[r2SCAN+rVV10] SrSnI4 (C2/m): theoretical smallest direct gap including spin–orbit coupling (SOC) = 2.42 eV
[r2SCAN+rVV10] TlGeBr₂Cl (Cm, no. 8): theoretical smallest direct gap including spin–orbit coupling (SOC) = 0.99 eV